DFT results

crystal & symmetry & case & theory & remark & result & expt. \\
\hline
PrAsTe & Pnma & - & GGA-PBEsol & - & highest spin magnetic moment among all atomic sites 1.992 μB & - \\
plutonium oxybromide (PuOBr) & #129 & - & PBEsol+SOC & - & highest spin magnetic moment among all atomic sites 4.644 μB; largest single-atom μ_orb (magnitude) 2.727 μB & - \\
cubic boron nitride & - & point defect Pd_B, on 1 of 27 sublattice sites & r²SCAN & doubtful & highest spin magnetic moment among all atomic sites 0.967 μB & - \\
Ag₂Cu₃F₈(1 1 0) & #12 & 10.2 Å thin film & r²SCAN & - & highest spin magnetic moment among all atomic sites 0.770 μB & - \\
Sr₂FeTaO₆ & #14 & - & GGA-PBEsol & not the ground state & highest spin magnetic moment among all atomic sites 3.916 μB & - \\
Ba3UAgS6 & R-3c & - & PBEsol+SOC & doubtful: the moment doesn't fit the electron count, so bands are partly filled on this k-mesh & highest spin magnetic moment among all atomic sites 0.861 μB; largest single-atom μ_orb (magnitude) 1.142 μB & - \\
rhombohedral La₂MnNiO₆ & - & - & r²SCAN & - & highest spin magnetic moment among all atomic sites 2.771 μB & La2MnNiO6 (double perovskite): ordered moment 3 μB (ceramic, for Mn, neutron diffraction) \\
lutetium fluoride (LuF₃) & #221 & neutral point defect Luᵢ, 32-site supercell & N12 & doubtful: the result may have an error that comes from the set-up or the analysis & highest spin magnetic moment among all atomic sites 0.182 μB & - \\
MoBiF₆ & #148 & - & MS-B86bl & - & highest spin magnetic moment among all atomic sites 2.591 μB & - \\
θ-alumina & - & point defect Nb_Al (6-fold site), on 1 of 12 sublattice sites & r²SCAN & doubtful: differences from other cells or methods may come from unequal k-meshes, smearings or other settings & highest spin magnetic moment among all atomic sites 1.114 μB & - \\
PdZnF₄ & #82 & neutral point defect V_Pd, 24-site supercell & r²SCAN & - & highest spin magnetic moment among all atomic sites 0.440 μB & - \\
CeCuOS & #129 & - & HSE06+SOC & - & highest spin magnetic moment among all atomic sites 0.810 μB; largest single-atom μ_orb (magnitude) 0.075 μB & - \\
CuZnP₂O₇ & #5 & point defect F_O (site 1 of 4), on 1 of 28 sublattice sites & GGA-PBEsol & doubtful: the cell's symmetry or starting geometry may have kept it from a lower structure & highest spin magnetic moment among all atomic sites 0.544 μB & - \\
K₂MgSnTe₄ & #121 & neutral point defect V_Mg, 32-site supercell & MGGAC & - & highest spin magnetic moment among all atomic sites 0.256 μB & - \\
double perovskite Ca₂FeOsO₆(0 1 0) & - & 11.0 Å thin film & SOGGA & doubtful & highest spin magnetic moment among all atomic sites 3.554 μB & - \\
Fe4CoGe2 & R-3m & neutral Ge-on-Fe antisite (next to 1 Co, 9 Fe and 4 Ge), 28-atom cell & HSEsol & - & highest spin magnetic moment among all atomic sites 3.038 μB & - \\